Simulation summary

B3-type Al0.75Sc0.25N with cation-site occupancies of 2.08% Ca and 2.08% Hf, stress-free, one quasi-random Al34Sc12HfCaN48 cell | r2SCAN+rVV10 (remark: not checked against measurements) | total energy relative to the wurtzite structure: 115.8 meV per formula unit
amorphous InGaZnO4, In atom (bonded to 6 O; 3.88 Å from the defect) at an O vacancy holding one H (charge +1; as H on metal; the missing O was bonded to 1 In, 1 Ga and 1 Zn; nearest metals Zn at 2.0 Å, Ga at 2.0 Å, In at 2.5 Å, Ga at 2.7 Å and Ga at 3.1 Å) | HSE06 on r2SCAN geometries (remark: such values missed their lab check, which had only other elements; a learned potential made the glass) | ¹¹⁵In quadrupolar coupling constant C_Q: -102 MHz
VSi2 (vanadium disilicide) (P6_222), freestanding 0.63-nm-thick (0001)-oriented thin film, 3 atomic layers, 300 K, current along [11-20] | PBEsol on rescaled r2SCAN geometries (remark: not checked against measurements) | G_ball/W: 3.10 G₀/nm | area-specific ballistic conductance G_bal/A: 0.381 ×10¹⁵ S/m² | per-area ballistic conductance ratio (G/A)/(G/A)_bulk: 0.885 | conductivity relative to bulk at the same constant relaxation time: 1.16 | relative contribution of the majority spin channel to the total ballistic conductance: 43 %
anatase titanium dioxide (I4_1/amd), N_i migration, path: the lowest for long-range travel, charge +3 | GGA-PBEsol (remark: not checked against measurements) | activation energy for migration: 1.51 eV | pressure derivative of the migration barrier, dE_m/dP: 0.2 Å³ | slope of migration energy vs. tensile biaxial strain in the (001) plane: 29 meV/% | lower limit over orientations of the slope of hopping barrier versus tensile strain, uniaxial loading along [100]: -44 meV/% | largest (most positive) strain coefficient of the migration energy among orientations, under uniaxial tension along [100]: 68 meV/%
the gas-phase dissociation GeH(OH) → Ge(OH) + H | CCSD(T)//ωB97X-D3(BJ) (remark: not checked against measurements) | bond dissociation energy at 0 K: 2.88 eV
ScCuSi (Pnma), r2SCAN structure, axes b < a < c | r2SCAN + Boltzmann transport with a constant mean free path (remark: this method missed its lab check; the bands' parts of the mean Hall coefficient nearly cancel, so unequal scattering could change even its sign) | ordinary Hall effect (OHE) coefficient in a weak a-axis magnetic field at 295 K (negative for electrons): 4.70 ×10⁻¹⁰ m³/C | weak-field ordinary Hall coefficient at 295 K with the magnetic field along the b axis: -1.95 ×10⁻¹⁰ m³/C | low-field ordinary R_H (295 K, H ∥ c): 13.3 ×10⁻¹⁰ m³/C | ordinary Hall coefficient R_0 in the weak-field limit at 295 K, averaged over directions (negative for electron-like carriers): 5.34 ×10⁻¹⁰ m³/C
wurtzite GaN with 25% Sc on the cation sublattice, (0001) film at +3% biaxial strain, one quasi-random Ga36Sc12N48 cell | r2SCAN+rVV10 | mean Bader charge on Ga atoms: 1.64 e | mean Bader charge on Sc atoms: 1.91 e | mean Bader charge on N atoms: -1.71 e
ZrO2 (Pca2₁) doped with Ge at 6.25% of the cation sublattice, (001) film at +2% biaxial strain, one quasi-random Zr30Ge2O64 cell | r2SCAN+rVV10 | mean Bader charge on Ge atoms: 2.51 e | mean Bader charge on Zr atoms: 2.69 e | mean Bader charge on O atoms: -1.34 e